First-principles data

| formula | system | method | remark | result |
|---|---|---|---|---|
| bare (-111)-oriented monoclinic ZrO2 surface | ordered monolayer of the phosphonic acid C11H25O4P (R-PO(OH)2 → RPO3H* + H*, R = 11-hydroxyundecyl, H* on a surface anion), molecular coverage 2.25 nm⁻², 1 per periodic cell | r2SCAN+rVV10 on rev-vdW-DF2 geometries | not checked against measurements; protons moved, so the layer isn't quite the equation's product | monolayer formation energy per molecule from the uncoated substrate and the vapor (negative values favorable) -4.57 eV |
| Co(0001) (clean surface) | ordered monolayer of the phosphonic acid C18H39O3P (R-PO(OH)2 → RPO3H* + ½ H2, R = octadecyl), molecular coverage 3.17 nm⁻², 1 per periodic cell | optB88-vdW on rev-vdW-DF2 geometries | not checked against measurements | monolayer formation energy per molecule from the uncoated substrate and the vapor (negative values favorable) -3.85 eV |
| bare tetragonal SrTiO3(001), TiO2-ended | ordered monolayer of the amine C4H11N (R-NH2 → RNH2*, R = butyl), molecular coverage 4.95 nm⁻², 3 per periodic cell | r2SCAN+rVV10 on rev-vdW-DF2 geometries | not checked against measurements | monolayer formation energy per molecule from the uncoated substrate and the vapor (negative values favorable) -1.41 eV |
| bare β-Mo2N-type tetragonal W2N(001) | ordered monolayer of the amine C8H19N (R-NH2 → RNH2*, R = octyl), molecular coverage 5.46 nm⁻², 1 per periodic cell | BEEF-vdW on rev-vdW-DF2 geometries | not checked against measurements; the uncoated surface has a lower, rebuilt form | monolayer formation energy per molecule from the uncoated substrate and the vapor (negative values favorable) -1.32 eV |
| Ni(111) (clean surface) | ordered monolayer of the alkyne C8H6 (R-C≡CH → RCC* + ½ H2, R = phenyl), molecular coverage 4.81 nm⁻², 2 per periodic cell | BEEF-vdW on rev-vdW-DF2 geometries | not checked against measurements | monolayer formation energy per molecule from the uncoated substrate and the vapor (negative values favorable) -1.33 eV; surface work function prior to functionalisation 5.28 eV |
| unpassivated (110) face of rutile-structured TiO2 | ordered monolayer of the carboxylic acid C5H10O2 (R-COOH → RCOO* + H*, R = butyl, H* on a surface anion), molecular coverage 2.61 nm⁻², 1 per periodic cell | BEEF-vdW on rev-vdW-DF2 geometries | not checked against measurements; sensitive to the slab's thickness | monolayer formation energy per molecule from the uncoated substrate and the vapor (negative values favorable) -1.58 eV |
| Ta(110) (clean surface) | ordered monolayer of the phosphonic acid C10H6F17O3P (R-PO(OH)2 → RPO3* + H2, R = 1H,1H,2H,2H-perfluorodecyl), molecular coverage 2.61 nm⁻², 1 per periodic cell | rev-vdW-DF2 | not checked against measurements | monolayer formation energy per molecule from the uncoated substrate and the vapor (negative values favorable) -4.51 eV; area-normalised energy of reaction between the uncoated substrate and the vapour (negative when exothermic) -11.7 eV/nm²; surface work function prior to functionalisation 5.06 eV |
| unmodified RuAl (110) surface | ordered monolayer of the carboxylic acid C13H26O2 (R-COOH → RCOO* + ½ H2, R = dodecyl), molecular coverage 3.99 nm⁻², 1 per periodic cell | r2SCAN+rVV10 on rev-vdW-DF2 geometries | not checked against measurements; r2SCAN+rVV10's magnetism here may be an artefact | monolayer formation energy per molecule from the uncoated substrate and the vapor (negative values favorable) -2.30 eV; surface work function prior to functionalisation 4.80 eV |
| bare Ir(111) | ordered monolayer of the carboxylic acid C5H10O2 (R-COOH → RCOO* + ½ H2, R = butyl), 3.93 molecules per nm², 1 per cell | optB88-vdW on rev-vdW-DF2 geometries | not checked against measurements; a thicker slab probably binds a little more strongly | monolayer formation energy per molecule from the uncoated substrate and the vapor (negative values favorable) -1.22 eV |
| clean wurtzite ZnO(10-10) | ordered monolayer of the phosphonic acid C6H2F5O3P (R-PO(OH)2 → RPO3H* + H*, R = pentafluorophenyl, H* on a surface anion), molecular coverage 3.98 nm⁻², 2 per periodic cell | BEEF-vdW on rev-vdW-DF2 geometries | not checked against measurements; protons moved, so the layer isn't quite the equation's product | monolayer formation energy per molecule from the uncoated substrate and the vapor (negative values favorable) -2.73 eV |
| Pd(111) (clean surface) | ordered monolayer of the amine C6H7N (R-NH2 → RNH2*, R = phenyl), molecular coverage 3.81 nm⁻², 2 per periodic cell | rev-vdW-DF2 | not checked against measurements; r2SCAN+rVV10's magnetism here may be an artefact | monolayer formation energy per molecule from the uncoated substrate and the vapor (negative values favorable) -1.19 eV; area-normalised energy of reaction between the uncoated substrate and the vapour (negative when exothermic) -4.5 eV/nm²; surface work function prior to functionalisation 5.58 eV |
| Ag(111) (clean surface) | ordered monolayer of the phosphonic acid C12H11O3P (R-PO(OH)2 → RPO3H* + ½ H2, R = biphenyl-4-yl), molecular coverage 3.97 nm⁻², 2 per periodic cell | BEEF-vdW on rev-vdW-DF2 geometries | not checked against measurements | monolayer formation energy per molecule from the uncoated substrate and the vapor (negative values favorable) -1.13 eV; surface work function prior to functionalisation 4.67 eV |